DFT results

anatase TiO₂:Er (2 Er replacing Ti, 1 O vacancy, 8-formula-unit cell), lowest in energy of the arrangements tried, relaxed to σ_ij = 0, P1 space group, ideal anatase frame with a ≤ b, one domain, fixed-strain response at 0 K | r2SCAN+rVV10 with PBEsol's Born charges and ε∞ (remark: this method missed its lab check; the anatase cell is probably only metastable; the anatase cell is partly reconstructed) | effective dielectric constant along the b axis over a ±1 MV/cm field range 23.1 | field-induced polarization at 1 MV/cm along the b axis, for the stiffer field polarity 1.91 μC/cm2 | stored energy density at 1 MV/cm along the b axis for the stiffer field polarity 0.92 J/cm³ | ΔP_b from 0 to 1 MV/cm (E ∥ b, softer sense) 1.99 μC/cm2 | energy storage density at 1 MV/cm along b, in the softer direction 1.03 J/cm³
a (001) superlattice of anatase TiO2 and ZrO2, 1 and 1 cation planes in turn, stress-free, space group C2, the ideal anatase cell's axes a ≤ b, single domain at 0 K and fixed strain | PBEsol (remark: the same calculation in r2SCAN+rVV10 missed its lab check; the cell is polar, so this may be a frozen ferroelectric's response) | finite-field dielectric constant along the stacking direction between ±1 MV/cm 27.6 | induced polarization perpendicular to the layers at E = 1 MV/cm 2.35 μC/cm2 | stored energy density U at 1 MV/cm along the stacking direction 1.18 J/cm³
perovskite cell of 4 SrTiO₃ units with 1 of its titanium atoms replaced by germanium, P4/m, fully optimized at zero pressure, pseudocubic axes ordered a ≤ b ≤ c, single-domain fixed-cell response at 0 K | LDA (remark: the same calculation in r2SCAN+rVV10 missed its lab check; omits the quantum motion that keeps real SrTiO3 non-polar) | effective dielectric constant along the b axis over a ±1 MV/cm field range 97.9 | induced polarisation along the b axis at 1 MV/cm 8.58 μC/cm2 | volumetric capacitive energy density at 1 MV cm⁻¹ along b 3.87 J/cm³
Ge-substituted rutile TiO₂ (6 Ge_Ti per 8-f.u. cell), one quasi-random cell, stress-free, space group Imm2, the ideal rutile cell's axes a ≤ b, single domain at 0 K and fixed strain | PBEsol (remark: the same calculation in r2SCAN+rVV10 missed its lab check; undoped rutile TiO2 comes out much too soft) | effective dielectric constant along the b axis over a ±1 MV/cm field range 67.9 | induced polarisation along the b axis at 1 MV/cm 5.92 μC/cm2 | volumetric capacitive energy density at 1 MV cm⁻¹ along b 2.34 J/cm³
perovskite-type SrTiO₃, single-domain P1̄ phase at 0 K, (111) thin film with -1% in-plane biaxial strain, axes a_pc ≤ b_pc ≤ c_pc, strain held fixed | LDA (remark: the same calculation in r2SCAN+rVV10 missed its lab check; functionals disagree on whether it's polar; the soft mode is very sensitive to the pseudopotentials; omits the quantum motion that keeps real SrTiO3 non-polar) | out-of-plane differential permittivity averaged over fields from −1 to +1 MV/cm 199 | P_ind normal to the film (E = 1 MV/cm) 17.57 μC/cm2 | out-of-plane energy storage density at 1 MV/cm 7.10 J/cm³
anatase-structured TiO₂, (100) film at -3% biaxial strain, space group Imma, the ideal anatase cell's axes, single domain at 0 K and fixed strain | LDA (remark: the same calculation in r2SCAN+rVV10 missed its lab check; its symmetry isn't settled) | out-of-plane differential permittivity averaged over fields from −1 to +1 MV/cm 92.1 | P_ind normal to the film (E = 1 MV/cm) 8.07 μC/cm2 | out-of-plane energy storage density at 1 MV/cm 3.90 J/cm³
perovskite SrTiO3 with 3 Ba for Sr in 4 formula units, lowest arrangement found, (110) film at -2% biaxial strain, space group Pmm2, pseudocubic axes a ≤ b, single domain at 0 K and fixed strain | PBEsol (remark: the same calculation in r2SCAN+rVV10 missed its lab check; for one orientation of the dopants; the cell is polar, so this may be a frozen ferroelectric's response; omits the quantum motion that keeps real SrTiO3 non-polar) | out-of-plane differential permittivity averaged over fields from −1 to +1 MV/cm 53.9 | out-of-plane induced polarization at 1 MV/cm (stiffer sense) 3.98 μC/cm2 | out-of-plane W_st at 1 MV/cm (stiffer field polarity) 1.88 J/cm³
anatase TiO₂:B (2 B replacing Ti, 1 O vacancy, 12-formula-unit cell), lowest in energy of the arrangements tried, relaxed to σ_ij = 0, P1 space group, ideal anatase frame with a ≤ b, one domain, fixed-strain response at 0 K | LDA (remark: the same calculation in r2SCAN+rVV10 missed its lab check) | effective dielectric constant along the b axis over a ±1 MV/cm field range 32.1 | field-induced polarization at 1 MV/cm along the b axis, for the stiffer field polarity 2.75 μC/cm2 | stored energy density at 1 MV/cm along the b axis for the stiffer field polarity 1.37 J/cm³ | ΔP_b from 0 to 1 MV/cm (E ∥ b, softer sense) 2.75 μC/cm2 | energy storage density at 1 MV/cm along b, in the softer direction 1.38 J/cm³
RP-phase Sr₂HfO₄, (001) film at -2% biaxial strain, space group Pbca, the ideal Ruddlesden-Popper cell's axes a ≤ b, single domain at 0 K and fixed strain | PBEsol (remark: not checked against measurements) | out-of-plane differential permittivity averaged over fields from −1 to +1 MV/cm 14.5 | P_ind normal to the film (E = 1 MV/cm) 1.19 μC/cm2 | out-of-plane energy storage density at 1 MV/cm 0.60 J/cm³
rutile TiO₂/GeO₂ (001) superlattice, repeated bilayer of 2 and 2 cation planes, free of stress, P4̄21m structure, ideal rutile basis ordered so that a ≤ b, constant-strain monodomain values at 0 K | PBEsol (remark: the same calculation in r2SCAN+rVV10 missed its lab check; undoped rutile TiO2 comes out much too soft) | finite-field dielectric constant along the stacking direction between ±1 MV/cm 31.1 | induced polarization perpendicular to the layers at E = 1 MV/cm 2.67 μC/cm2 | stored energy density U at 1 MV/cm along the stacking direction 1.33 J/cm³
Hf-substituted anatase TiO₂ (1 Hf on Ti sites per 8 formula units), (101) film at +2% biaxial strain, space group P1, the ideal anatase cell's axes, single domain at 0 K and fixed strain | PBEsol (remark: the same calculation in r2SCAN+rVV10 missed its lab check; the cell is polar, so this may be a frozen ferroelectric's response) | out-of-plane differential permittivity averaged over fields from −1 to +1 MV/cm 55.1 | out-of-plane induced polarization at 1 MV/cm (stiffer sense) 4.73 μC/cm2 | out-of-plane W_st at 1 MV/cm (stiffer field polarity) 2.32 J/cm³
(Mg, Ta) co-doped anatase TiO₂ (2 Mg_Ti + 4 Ta_Ti in 12 f.u.), most stable ordering identified (P1̄), optimized at zero stress, undistorted anatase axes labeled so that a ≤ b, single-domain state at 0 K and fixed strain | r2SCAN+rVV10 with PBEsol's Born charges and ε∞ (remark: this method missed its lab check) | relative permittivity ε_r in the a direction from the D–E chord between ±1 MV/cm 43.9 | P_ind along a at 1 MV/cm 3.80 μC/cm2 | volumetric energy density on charging to 1 MV cm⁻¹ along a 1.88 J/cm³
rocksalt MgO with 4 Mg replaced by Be in a supercell of 16 formula units, one stress-free quasi-random supercell, space group: P1, pseudocubic axes: a ≤ b ≤ c, single domain, temperature: 0 K, strain: fixed | PBEsol (remark: not checked against measurements; r2SCAN+rVV10 misses the rise in permittivity seen in real (Be,Mg)O films) | ε_r along c between E = −1 and +1 MV/cm 10.6 | ΔP_c at 1 MV/cm (E ∥ c, stiffer sense) 0.85 μC/cm2 | energy-storage density W at E = 1 MV/cm (E ∥ c, stiffer polarity) 0.42 J/cm³ | polarization change ΔP from 0 to 1 MV/cm along the softer of the ±c directions 0.85 μC/cm2 | stored energy density W at E = 1 MV/cm (E ∥ c, softer sense) 0.43 J/cm³
perovskite SrTiO₃ supercell of 4 formula units with 2 O replaced by N and another 1 O removed, most favorable arrangement found, cell and ions relaxed, space group P1, pseudo-cubic axes with a ≤ b ≤ c, monodomain fixed-strain response at 0 K | r2SCAN+rVV10 with PBEsol's Born charges and ε∞ (remark: this method missed its lab check; the cell is polar, so this may be a frozen ferroelectric's response; omits the quantum motion that keeps real SrTiO3 non-polar) | ε_r along c between E = −1 and +1 MV/cm 78.0 | ΔP_c at 1 MV/cm (E ∥ c, stiffer sense) 5.55 μC/cm2 | energy-storage density W at E = 1 MV/cm (E ∥ c, stiffer polarity) 2.57 J/cm³ | polarization change ΔP from 0 to 1 MV/cm along the softer of the ±c directions 8.08 μC/cm2 | stored energy density W at E = 1 MV/cm (E ∥ c, softer sense) 4.04 J/cm³
Al/F co-substituted rutile TiO₂ (1 Ti-site Al and 1 O-site F per 8 f.u.), most stable structure found, P1 symmetry, monodomain (101) film epitaxially constrained to IrO₂, axes referred to ideal rutile, evaluated at fixed strain and 0 K | LDA (remark: the same calculation in r2SCAN+rVV10 missed its lab check; for one orientation of the dopants; undoped rutile TiO2 comes out much too soft) | out-of-plane differential permittivity averaged over fields from −1 to +1 MV/cm 96.1 | out-of-plane induced polarization at 1 MV/cm (stiffer sense) 8.20 μC/cm2 | out-of-plane W_st at 1 MV/cm (stiffer field polarity) 4.02 J/cm³
(Ba, Ta) co-doped anatase TiO₂ (1 Ba_Ti + 2 Ta_Ti in 16 f.u.), lowest in energy of the arrangements tried, relaxed to σ_ij = 0, P1 space group, ideal anatase frame with a ≤ b, one domain, fixed-strain response at 0 K | PBEsol (remark: the same calculation in r2SCAN+rVV10 missed its lab check; the cell is polar, so this may be a frozen ferroelectric's response) | effective dielectric constant along the b axis over a ±1 MV/cm field range 49.4 | field-induced polarization at 1 MV/cm along the b axis, for the stiffer field polarity 4.14 μC/cm2 | stored energy density at 1 MV/cm along the b axis for the stiffer field polarity 2.03 J/cm³ | ΔP_b from 0 to 1 MV/cm (E ∥ b, softer sense) 4.43 μC/cm2 | energy storage density at 1 MV/cm along b, in the softer direction 2.22 J/cm³
perovskite superlattice with SrTiO₃ and CaZrO₃ layered parallel to the (001) plane, 1 and 1 cation planes in turn, stress-free, space group Pc, pseudocubic axes a ≤ b, single domain at 0 K and fixed strain | LDA (remark: the same calculation in r2SCAN+rVV10 missed its lab check; the cell is polar, so this may be a frozen ferroelectric's response; omits the quantum motion that keeps real SrTiO3 non-polar) | finite-field dielectric constant along the stacking direction between ±1 MV/cm 80.1 | polarization induced by 1 MV/cm (normal to the layers, in the stiffer sense) 5.91 μC/cm² | energy density stored at 1 MV/cm (normal to the layers, in the stiffer sense) 2.84 J/cm³ | polarization induced by 1 MV/cm (normal to the layers, in the softer sense) 8.11 μC/cm² | energy density stored at 1 MV/cm (normal to the layers, in the softer sense) 4.35 J/cm³
perovskite-type LaScO₃, monodomain P21/m phase under +1% (001) epitaxial strain, pseudocubic axes chosen so that a ≤ b, 0 K, lattice vectors fixed | PBEsol (remark: not checked against measurements) | out-of-plane differential permittivity averaged over fields from −1 to +1 MV/cm 30.4 | P_ind normal to the film (E = 1 MV/cm) 2.60 μC/cm2 | out-of-plane energy storage density at 1 MV/cm 1.31 J/cm³
(P, N) co-doped anatase TiO₂ (2 P_Ti + 2 N_O in 8 f.u.), lowest in energy of the arrangements tried, relaxed to σ_ij = 0, P21 space group, ideal anatase frame with a ≤ b, one domain, fixed-strain response at 0 K | PBEsol (remark: the same calculation in r2SCAN+rVV10 missed its lab check) | effective dielectric constant along the b axis over a ±1 MV/cm field range 28.2 | field-induced polarization at 1 MV/cm along the b axis, for the stiffer field polarity 2.38 μC/cm2 | stored energy density at 1 MV/cm along the b axis for the stiffer field polarity 1.18 J/cm³ | ΔP_b from 0 to 1 MV/cm (E ∥ b, softer sense) 2.43 μC/cm2 | energy storage density at 1 MV/cm along b, in the softer direction 1.22 J/cm³
anatase TiO2 with 2 Y for Ti and 1 Mo for Ti in 8 formula units, lowest arrangement found, stress-free, space group P1, the ideal anatase cell's axes a ≤ b, single domain at 0 K and fixed strain | r2SCAN+rVV10 with PBEsol's Born charges and ε∞ (remark: this method missed its lab check; the anatase cell is partly reconstructed; seems to include a switch that may be irreversible; the cell is polar, so this may be a frozen ferroelectric's response) | effective dielectric constant along the b axis over a ±1 MV/cm field range 86.7 | field-induced polarization at 1 MV/cm along the b axis, for the stiffer field polarity 3.50 μC/cm2 | stored energy density at 1 MV/cm along the b axis for the stiffer field polarity 1.67 J/cm³ | ΔP_b from 0 to 1 MV/cm (E ∥ b, softer sense) 11.69 μC/cm2 | energy storage density at 1 MV/cm along b, in the softer direction 2.95 J/cm³
perovskite CaTiO3 with 2 N for O and 1 O vacancy in 8 formula units, lowest arrangement found, stress-free, space group P1, pseudocubic axes a ≤ b ≤ c, single domain at 0 K and fixed strain | PBEsol (remark: the same calculation in r2SCAN+rVV10 missed its lab check; seems to include a switch that may be irreversible; the cell is polar, so this may be a frozen ferroelectric's response; r2SCAN+rVV10 overestimates undoped CaTiO3's permittivity) | ε_r along c between E = −1 and +1 MV/cm 147 | ΔP_c at 1 MV/cm (E ∥ c, stiffer sense) 8.20 μC/cm2 | energy-storage density W at E = 1 MV/cm (E ∥ c, stiffer polarity) 3.55 J/cm³ | polarization change ΔP from 0 to 1 MV/cm along the softer of the ±c directions 17.60 μC/cm2 | stored energy density W at E = 1 MV/cm (E ∥ c, softer sense) 4.77 J/cm³
(001) rs-MgO/rs-BeO SL, 3 and 1 cation planes in turn, stress-free, space group Pmc21, pseudocubic axes a ≤ b, single domain at 0 K and fixed strain | LDA (remark: not checked against measurements; functionals give different space groups; r2SCAN+rVV10 misses the rise in permittivity seen in real (Be,Mg)O films) | finite-field dielectric constant along the stacking direction between ±1 MV/cm 33.9 | induced polarization perpendicular to the layers at E = 1 MV/cm 2.91 μC/cm2 | stored energy density U at 1 MV/cm along the stacking direction 1.43 J/cm³
rutile TiO2, (001) film strained 25% of the way to the lattice of RuO2, space group P42/mnm, the ideal rutile cell's axes a ≤ b, single domain at 0 K and fixed strain | r2SCAN+rVV10 with PBEsol's Born charges and ε∞ (remark: this method missed its lab check; undoped rutile TiO2 comes out much too soft) | out-of-plane differential permittivity averaged over fields from −1 to +1 MV/cm 277 | P_ind normal to the film (E = 1 MV/cm) 24.41 μC/cm2 | out-of-plane energy storage density at 1 MV/cm 10.87 J/cm³
perovskite cell of 4 SrTiO₃ units with 1 of its titanium atoms replaced by hafnium, epitaxial (110) film, 0% misfit strain, single-domain P1 phase, pseudocubic frame with a ≤ b, at 0 K and constant strain | LDA (remark: the same calculation in r2SCAN+rVV10 missed its lab check; for one orientation of the dopants; seems to include a switch that may be irreversible; the cell is polar, so this may be a frozen ferroelectric's response; omits the quantum motion that keeps real SrTiO3 non-polar) | out-of-plane differential permittivity averaged over fields from −1 to +1 MV/cm 208 | out-of-plane induced polarization at 1 MV/cm (stiffer sense) 8.81 μC/cm2 | out-of-plane W_st at 1 MV/cm (stiffer field polarity) 3.84 J/cm³